Calculated properties

CuAl7 intermetallic in Fmmm was studied in r²SCAN, where its electron-phonon coupling strength λ equals 0.416 and its electron mean free path (EMFP) at 300 K equals 16.05 nm.